Simulation summary

Sn2Co4Fe3 (P-3m1)
functional: DFT-LDA
magnetic moment: 1.41 μB/atom

Cd3V (Pm-3m)
functional: DFT (PBEsol)
remark: not the ground state; doubtful: the cells may be in different spin or electronic states, so their differences needn't come from the stated change
density of states within about 0.2 eV of the Fermi level: 1.123 states/eV per atom
mean Fermi velocity: 2.482 10⁵ m/s
spin polarisation near the Fermi level: 14.54 %
largest spin moment on one atom: 1.767 μB

Be4CsP3 (P4/mmm)
functional: MACE-MPA-0 (machine-learned potential)
shear modulus (Hill average): 37.90 GPa
Young's modulus (Hill average): 93.58 GPa
elastic constant C11: 147.6 GPa
elastic constant C12: 16.51 GPa
elastic constant C13: 34.86 GPa
elastic constant C33: 76.95 GPa

ZrFe4Hf (F-43m)
functional: DFT (PBEsol)
volume: 13.7 Å³/atom

ZnNi4U (F-43m), (001) biaxial strain, ε = +2.4%
functional: r²SCAN-L
volume: 13.6 Å³/atom

CdGe4Se5 (I4/mmm)
functional: DFT (PBEsol)
density: 6.115 g/cm³
mean distance to the nearest neighbour: 2.777 Å
lattice constant a: 3.943 Å
lattice constant c: 27.86 Å
mean distance from the Ge site to its 6 nearest neighbours: 2.786 Å

GeSc2S2Te2 (Pmm2), at 0.5 GPa
functional: r²SCAN+D3(BJ)
volume: 24.5 Å³/atom

La3In2Ga (P-3m1), +0.8% biaxial strain in the (11-20) plane
functional: HSE06 hybrid DFT
volume: 29.9 Å³/atom

HfTaMo2O8 (C2/m)
functional: r2SCAN meta-GGA
density of states within about 0.4 eV of the Fermi level: 0.233 states/eV per atom
spin polarisation near the Fermi level: 99.91 %
largest spin moment on one atom: 2.126 μB

Rb2TeO2F4 (I4/m)
functional: HSE06 hybrid DFT
bulk modulus: 12 GPa

Ga4Ni8Ti2ScZr (I4/mmm)
functional: PET-OMat-S (machine-learned potential)
lowest optical phonon at the zone centre (negative if imaginary): 65.49 cm⁻¹

Sn6H16O4P2 (P-1), (100) biaxial strain, ε = -0.75%
functional: r2SCAN meta-GGA
electron effective mass: 0.56 m_e

La2GaAl2Sn (P-6m2), P-6m2 order with 62% unlike pairs
functional: r2SCAN meta-GGA
formation energy: -0.71 eV/atom

Ga2Sb2Te5Se (P1)
functional: vdW-DF3-opt1
remark: doubtful: it includes the strain energy of another functional's geometry
formation energy: -0.14 eV/atom

FeSi-type cobalt monosilicide, (110) biaxial strain, ε = +1.5%
functional: MACE-MPA-0 (machine-learned potential)
volume: 10.9 Å³/atom

ZnAs2F12 (P-1), at 4.5 GPa
functional: HSE06+D3(BJ)
theoretical band gap: 7.02 eV

VTaHf2Si4 (Pmm2)
functional: r2SCAN meta-GGA
volume: 15.8 Å³/atom

NiIr3 (P4/mmm)
functional: PET-OMat-S (machine-learned potential)
elastic constant C44: 206.5 GPa
Poisson's ratio (Hill average): 0.259
longitudinal speed of sound in a polycrystal: 5.177 km/s
transverse speed of sound in a polycrystal: 2.952 km/s
elastic Debye temperature: 408.9 K

Nb2Ge (I4/mmm)
functional: PET-MAD-S 1.6 (machine-learned potential)
bulk modulus: 161 GPa

CdAg4La5 (P4/mmm), (001) biaxial strain, ε = -1%
functional: r2SCAN meta-GGA
lattice constant a: 3.787 Å
lattice constant c: 19.56 Å
density: 7.333 g/cm³
mean distance to the nearest neighbour: 3.304 Å
shortest distance from Ag to its first shell of neighbours: 3.293 Å
longest distance from Ag to its first shell of neighbours: 3.310 Å

Hf3S2SeTe3 (R3)
functional: DFT-LDA
density of states within about 0.2 eV of the Fermi level: 0.198 states/eV per atom

NaKRbP (P6_3mc)
functional: r2SCAN meta-GGA
formation energy: -0.38 eV/atom

VHfAl2N4 (R3m)
functional: RPA@r²SCAN
remark: doubtful: it includes the strain energy of another functional's geometry
formation energy: -1.34 eV/atom

α-lead(II) oxide
functional: r²SCAN+rVV10
electron effective mass: 0.32 m_e